Relaxed structures from a DFT study of these cases:
- an O vacancy with added 2 H near the interface of amorphous HfO2 on amorphous SiO2
- an O vacancy near the interface of amorphous HfO2 on amorphous SiO2

They can include metastable forms and reference structures, such as a clean host or a free molecule. Learned potentials proposed many of the starting structures, and made any amorphous part.

A periodic cell (Hf40O150Si35), relaxed in r2SCAN:
225
Lattice="11 0 0 0 11 0 0 0 24.3671" pbc="T T T"
O 7.043 3.691 0.043
Hf 8.051 7.349 0.131
Si 7.995 2.37 0.158
Hf 3.332 10.759 0.189
O 1.221 3.261 0.536
O 0.824 8.73 0.559
O 7.021 1.257 0.893
Hf 4.344 7.596 0.872
O 9.312 2.796 1.052
Hf 10.607 4.603 1.126
O 1.657 0.267 1.238
O 6.258 8.005 1.197
O 9.049 8.712 1.377
Hf 7.267 10.081 1.45
Hf 10.832 10.408 1.368
O 8.729 5.826 1.471
O 3.999 0.891 1.836
O 3.463 9.28 1.841
O 9.009 0.141 1.951
Hf 2.244 2.099 2.039
O 0.665 5.858 2.254
O 3.455 6.702 2.442
O 4.166 3.376 2.49
Hf 5.66 1.952 2.667
O 0.162 1.371 2.872
O 7.382 3.01 2.946
O 5.845 10.79 2.899
O 0.206 9.132 2.982
Hf 9.242 1.875 3.08
O 9.826 4.113 3.202
Hf 7.913 4.966 3.192
Hf 1.635 7.626 3.182
O 7.544 9.123 3.271
O 1.516 3.446 3.378
Hf 9.341 8.272 3.383
Hf 3.736 10.452 3.467
Hf 4.02 5.085 3.645
O 5.99 5.496 3.607
O 2.55 1.001 3.887
O 8.181 0.583 4.334
Hf 0.398 4.976 4.305
O 8.359 6.657 4.312
O 10.928 7.092 4.373
O 2.761 8.753 4.428
O 5.361 1.688 4.599
O 2.202 5.972 4.557
Hf 6.681 10.085 4.82
Hf 1.129 1.959 4.966
O 10.009 2.306 5.138
O 4.692 10.169 5.189
O 3.889 3.876 5.287
O 9.28 9.085 5.282
O 7.659 4.412 5.419
O 6.157 8.158 5.417
O 4.488 6.278 5.544
O 0.297 0.143 5.658
Hf 6.553 6.208 5.684
O 1.285 3.863 5.793
Hf 9.212 0.319 6.045
O 10.192 5.286 6.004
Hf 4.129 8.358 6.095
Hf 9.841 7.29 6.188
Hf 4.461 2.193 6.31
Hf 9.101 3.598 6.548
O 2.437 1.629 6.582
Hf 2.766 5.144 6.555
O 7.307 10.63 6.668
O 8.063 6.79 7.037
O 8.388 1.813 7.121
O 0.476 8.021 7.098
Hf 0.836 10.063 7.211
O 2.787 9.706 7.311
O 3.162 7.012 7.418
O 4.897 0.549 7.499
O 5.933 2.876 7.556
O 9.809 10.294 7.734
O 3.437 3.675 7.903
O 5.093 8.731 7.857
O 0.009 3.034 7.969
O 1.269 5.49 8.001
O 5.848 5.758 8.022
Hf 6.779 0.963 8.193
Hf 1.838 2.234 8.467
O 8.804 4.229 8.457
O 0.894 0.453 8.664
Hf 1.683 7.396 8.766
Hf 7.804 6.025 8.92
Hf 4.034 10.325 8.909
Hf 5.125 3.994 9.201
Hf 10.833 4.614 9.2
O 9.804 6.482 9.221
Hf 4.913 7.354 9.297
O 3.338 1.26 9.464
O 8.444 1.108 9.614
O 3.196 8.472 9.63
O 0.437 8.928 9.551
O 6.105 10.432 9.557
Hf 10.096 10.79 9.704
O 6.945 7.585 9.777
O 3.809 5.768 9.881
O 5.977 2.19 10.012
O 1.399 3.521 10.236
O 6.879 4.62 10.159
Hf 7.985 2.902 10.539
O 1.084 6.258 10.471
O 9.067 9.253 10.621
O 9.85 3.692 10.861
Hf 10.421 7.663 10.862
O 4.004 3.623 10.974
Hf 7.06 9.341 10.962
O 10.838 0.889 11.118
O 3.9 10.564 11.223
Hf 4.205 1.649 11.35
O 5.131 8.308 11.256
Hf 2.606 5.05 11.411
Hf 0.284 2.606 11.859
O 8.99 6.623 11.874
O 7.352 10.876 12.134
Si 4.187 9.285 12.167
O 2.381 1.871 12.298
O 7.856 2.425 12.403
O 0.362 7.916 12.545
O 5.436 1.547 12.871
O 1.05 4.343 12.932
Si 7.003 1.176 13.014
O 3.498 5.896 12.962
O 7.274 8.197 12.952
O 2.936 8.677 12.986
Si 8.409 7.045 13.298
O 5.223 9.727 13.372
O 0.337 1.91 13.745
Si 1.863 1.423 13.804
O 1.995 10.852 13.973
O 7.721 5.853 14.139
Si 0.071 7.617 14.094
Si 6.173 8.66 14.118
O 9.665 4.159 14.225
Si 4.332 6.031 14.332
O 9.466 7.793 14.282
Si 2.322 9.342 14.347
Si 0.262 4.568 14.383
O 5.369 7.298 14.38
O 7.442 0.908 14.548
O 5.079 4.603 14.563
O 0.45 6.149 14.61
O 2.813 2.17 14.855
O 0.984 8.653 14.92
Si 8.421 4.751 15.11
O 7.05 9.375 15.276
O 3.415 9.296 15.536
O 7.238 3.799 15.712
O 3.477 6.282 15.707
Si 7.663 10.847 15.723
O 0.722 3.89 15.775
Si 5.619 3.905 15.93
O 4.959 2.451 16.243
O 9.21 10.899 16.234
Si 3.407 2.004 16.347
O 9.153 5.44 16.375
O 0.309 1.443 16.815
O 3.104 0.515 16.869
O 6.828 0.281 17.03
Si 3.366 9.943 17.015
Si 0.903 2.956 17.077
O 5.086 4.825 17.177
Si 4.215 6.208 17.158
O 2.507 2.928 17.333
Si 10.016 0.661 17.428
O 5.332 7.356 17.399
O 4.767 9.835 17.73
Si 8.952 5.721 17.945
O 2.359 9.089 17.946
O 9.155 1.813 18.211
O 7.64 6.569 18.17
Si 6.175 10.381 18.18
O 3.109 6.494 18.307
O 0.167 3.481 18.43
O 10.219 6.547 18.49
O 7.028 9.048 18.529
Si 6.454 7.531 18.554
O 10.397 10.589 18.587
O 8.719 4.345 18.749
Si 9.699 3.108 19.036
Si 2.607 7.886 19.014
O 5.982 0.281 19.486
O 1.231 7.596 19.744
Si 10.687 7.225 19.871
O 5.91 7.115 20.026
Si 9.904 10.203 20.087
O 3.658 8.385 20.159
O 9.88 8.593 20.207
O 8.427 10.77 20.403
Si 7.029 0.523 20.67
O 9.693 2.87 20.652
O 7.219 2.11 20.782
O 10.486 6.16 21.082
Si 4.733 7.556 21.051
O 10.909 10.885 21.163
Si 8.378 2.865 21.611
O 3.944 6.282 21.663
O 7.834 4.337 21.984
O 6.35 10.977 22.02
O 5.421 8.498 22.201
Si 0.431 0.329 22.62
O 0.995 1.867 22.571
O 5.215 4.228 22.625
Si 10.669 6.571 22.643
O 1.035 7.502 22.616
O 2.603 4.112 22.74
Si 3.887 5.143 22.833
O 1.736 10.281 22.935
O 8.56 2.051 23.02
Si 6.152 9.721 22.981
Si 6.7 4.634 23.117
O 9.427 7.441 23.126
Si 1.985 2.8 23.477
O 6.777 6.165 23.537
Si 1.6 8.678 23.535
O 10.779 5.319 23.676
O 10.453 0.031 23.842
O 3.201 8.613 23.817
O 7.521 9.329 23.756
O 3.12 1.792 24.055
O 3.938 5.918 24.243
O 5.285 10.246 24.267
